Simulation summary

- HfTi3As2P2 (P3m1, No. 156), (11-20) face, 5.3 Å thick film: r²SCAN surface energy 1.71 J/m²
- Sc3As2 (Pnma, No. 62), (010) face, 3.9 Å thick film: HSE06 (remark: doubtful: it includes the strain energy of another functional's geometry) surface energy 1.46 J/m²
- ZrAu2Al (P6_3/mmc, No. 194), (10-10) face, 7.6 Å thick film: r²SCAN surface energy 1.73 J/m²
- Ca2Ti3O8 (C2/m, No. 12), (110) face, 5.2 Å thick film: HSE06 surface energy 0.89 J/m²
- rock-salt AgCl (Fm-3m), (001) surface, 8.2 Å film: PBEsol surface energy 0.20 J/m²
- Pt6Cu5Sb (Immm, No. 71), (001) face, 11.9 Å thick film: r2SCAN+SOC (remark: doubtful: it includes the strain energy of another functional's geometry) surface energy 2.09 J/m²
- LaNiGa (P6_3/mmc, No. 194), (11-20) face, 8.5 Å thick film: MS0 (remark: doubtful: it includes the strain energy of another functional's geometry) surface energy 1.20 J/m²
- AgZn2Ga (R3m, No. 160), (11-20) face, 8.7 Å thick film: HSE06 (remark: doubtful: it includes the strain energy of another functional's geometry) surface energy 0.71 J/m²